First-principles data

Task: estimate the HSE06 on r2SCAN geometries result for a Ga atom (neighbours O at 1.82, 1.87 and 1.90 Å; nearest metal Zn at 3.06 Å; 1.62 Å from the defect) with the most spin in its sphere at an O vacancy (charge +1; the missing O was bonded to 1 In, 1 Ga and 2 Zn; nearest metals Ga at 1.6 Å, In at 2.1 Å, Zn at 2.5 Å, Zn at 2.5 Å and Zn at 3.7 Å) in a-InGaZnO4 (cooling rate 3 K/ps) (remark: not checked against measurements; a learned potential made the glass; this method's Ga and In couplings were 30 to 70% too small in two measured radicals; the isotropic part lacks core polarization; this form is never the stable one in HSE06).
Answer: A_iso(⁶⁹Ga) 2320 MHz, principal hyperfine parameter Aii(⁶⁹Ga), smallest by absolute value 2245 MHz, intermediate-magnitude principal value of the ⁶⁹Ga hyperfine tensor 2248 MHz and ⁶⁹Ga hyperfine principal value (largest in magnitude) 2467 MHz